{"compound": "Ga6AgMg5", "space_group": "Immm", "method": "r2SCAN", "dip position in the reflection spectrum [nm]": 660, "reflectivity at the dip wavelength [%]": 68}
{"compound": "Al3PdSr", "space_group": "Cmcm", "method": "r2SCAN", "dip position in the reflection spectrum [nm]": 400, "reflectivity at the dip wavelength [%]": 45}